- vanadium manganese gallium carbide (VMnGaC) (space group P-3m1): HSE06 hybrid DFT average DOS within approximately ±0.4 eV of the Fermi level 0.332 states/eV per atom, degree of spin polarisation around E_F -12.85 %, largest atomic spin magnetic moment 2.790 μB
- HfZrAg intermetallic (space group I4mm): TM average DOS within approximately ±0.4 eV of the Fermi level 0.581 states/eV per atom
- Mg6YAg4 intermetallic (space group P-6m2), magnesium-site calcium (Ca_Mg) (4-fold site), 1 in 18: r2SCAN meta-GGA average DOS within approximately ±0.4 eV of the Fermi level 0.427 states/eV per atom
- ordered ZrCuGe0.5Si0.5Sb (space group P-4m2): vdW-DF-cx average DOS within approximately ±0.4 eV of the Fermi level 0.260 states/eV per atom
- CeN (space group Fm-3m), P substituting for N, 12.5% P: r2SCAN meta-GGA average DOS within approximately ±0.4 eV of the Fermi level 1.429 states/eV per atom
- Ag5PdAl intermetallic (space group P1): GGA-PBEsol average DOS within approximately ±0.4 eV of the Fermi level 0.311 states/eV per atom, mixing energy relative to Ag6Al and Pd6Al in the R-3 structure -25.35 meV per atom
- Sc5As4Se (space group Immm): r2SCAN meta-GGA average DOS within approximately ±0.4 eV of the Fermi level 0.223 states/eV per atom
- Sc5Si3 (space group P63/mcm), Sn substituting for Sc (15-fold site), 1 in 20: GGA-PBEsol average DOS within approximately ±0.4 eV of the Fermi level 0.665 states/eV per atom
- tantalum niobium tungsten sulfide (TaNb2WS8) (space group Pmm2), sulfur-site chlorine (Cl_S) (next to 1 Nb and 2 Ta), 1 in 16: GFN1-xTB (tight binding) average DOS within approximately ±0.4 eV of the Fermi level 0.614 states/eV per atom
- δ-Pd2Al3, palladium-site germanium (Ge_Pd), 5.56% Ge: HSE06 hybrid DFT average DOS within approximately ±0.4 eV of the Fermi level 0.179 states/eV per atom
- barium gallium germanide (BaGaGe) (space group P-6m2): WC average DOS within approximately ±0.4 eV of the Fermi level 0.509 states/eV per atom
- L12 TiPt3 (space group Pm-3m), platinum-site bismuth (Bi_Pt), 1 in 24: r²SCAN+rVV10 average DOS within approximately ±0.4 eV of the Fermi level 0.823 states/eV per atom
- Ta3W2Fe (space group P4/mmm), neutral W vacancy, 24-atom cell: MS-B86bl average DOS within approximately ±0.4 eV of the Fermi level 0.764 states/eV per atom, degree of spin polarisation around E_F 12.21 %, M_tot per cell 2.854 μB, largest atomic spin magnetic moment 1.415 μB
- CaCu2Al2 intermetallic (space group P4/nmm): r²SCAN-L average DOS within approximately ±0.4 eV of the Fermi level 0.463 states/eV per atom
- L12 TiPd3 (space group Pm-3m), palladium-site lithium (Li_Pd), 1 in 24: HSE06 hybrid DFT average DOS within approximately ±0.4 eV of the Fermi level 0.659 states/eV per atom
- Cu3Au-type Ni3In, indium-site aluminum (Al_In), 1 in 8: HISS (remark: doubtful: the cell isn't fully relaxed) average DOS within approximately ±0.4 eV of the Fermi level 0.319 states/eV per atom, degree of spin polarisation around E_F -30.82 %, M_tot per cell 13.1 μB, largest atomic spin magnetic moment 0.629 μB
- U3Ru2RhSn3 (space group P-6): GGA-PBEsol average DOS within approximately ±0.4 eV of the Fermi level 1.874 states/eV per atom, degree of spin polarisation around E_F 68.15 %, largest atomic spin magnetic moment 1.552 μB, mixing energy relative to URuSn and URhSn in the P31m structure 1.976 meV per atom
- Ta2W2Mo3P7 (space group P3m1), Hf substituting for W (site 1 of 2), 1 in 8: HSE06 hybrid DFT average DOS within approximately ±0.4 eV of the Fermi level 0.266 states/eV per atom
- Fe6Co4PtNi intermetallic (space group Amm2), cobalt-site aluminum (Al_Co) (next to 5 Co, 8 Fe and 1 Ni), 1 in 12: r2SCAN meta-GGA average DOS within approximately ±0.4 eV of the Fermi level 0.650 states/eV per atom, degree of spin polarisation around E_F -58.18 %, M_tot per cell 73.88 μB, largest atomic spin magnetic moment 2.976 μB
- nickel aluminum germanide (Ni9Al2Ge) (space group P4/mmm): r2SCAN meta-GGA average DOS within approximately ±0.4 eV of the Fermi level 0.594 states/eV per atom, degree of spin polarisation around E_F -45.58 %, largest atomic spin magnetic moment 0.361 μB
- Y5Ru2Ga intermetallic (space group Fmmm), gallium-site zinc (Zn_Ga), 1 in 4: GGA-PBEsol average DOS within approximately ±0.4 eV of the Fermi level 0.767 states/eV per atom
- hafnium titanium nitride (HfTi5N6) (space group P4/mmm): r²SCAN+rVV10 average DOS within approximately ±0.4 eV of the Fermi level 0.402 states/eV per atom
- ordered HfTa0.25Nb0.75N2 (space group Pm), neutral tantalum-on-niobium antisite defect (Ta_Nb) (site 3 of 3), 32-atom cell: r2SCAN meta-GGA average DOS within approximately ±0.4 eV of the Fermi level 0.250 states/eV per atom
- Y4GeSnSe2 (space group I-4m2), neutral Ge vacancy, 32-atom cell: HSE06 hybrid DFT average DOS within approximately ±0.4 eV of the Fermi level 0.209 states/eV per atom
- scandium indium sulfide (Sc3InS) (space group R-3m): GGA-PBEsol average DOS within approximately ±0.4 eV of the Fermi level 0.592 states/eV per atom
- scandium titanium zinc nitride (Sc2TiZnN) (space group P4/mmm), neutral interstitial nitrogen (N_i), 30-atom cell: GGA-PBEsol average DOS within approximately ±0.4 eV of the Fermi level 0.531 states/eV per atom
- Sb3AsP12 (space group R3m): rev-vdW-DF2 average DOS within approximately ±0.4 eV of the Fermi level 0.217 states/eV per atom, mixing energy relative to AsP3 and SbP3 in the R3m structure 3.466 meV per atom
- nickel gold arsenide (NiAu3As8) (space group R-3), neutral gold-site vacancy (V_Au), 24-atom cell: r2SCAN meta-GGA average DOS within approximately ±0.4 eV of the Fermi level 0.377 states/eV per atom
- ordered MoSi0.5Ge1.5 (space group Cm), neutral molybdenum-site vacancy (V_Mo) (next to 8 Ge and 2 Si), 36-atom cell: r2SCAN meta-GGA average DOS within approximately ±0.4 eV of the Fermi level 0.170 states/eV per atom
- Ba2CaPd3Bi4 intermetallic (space group P-4m2), neutral bismuth-site vacancy (V_Bi) (site 3 of 3), 30-atom cell: DFT-LDA average DOS within approximately ±0.4 eV of the Fermi level 0.489 states/eV per atom
- Zr2Co2Al intermetallic (space group P4/mbm): DFT-LDA average DOS within approximately ±0.4 eV of the Fermi level 0.977 states/eV per atom
- indium bismuth selenide (In3Bi3Se8) (space group R-3m): v2-sregTM average DOS within approximately ±0.4 eV of the Fermi level 0.245 states/eV per atom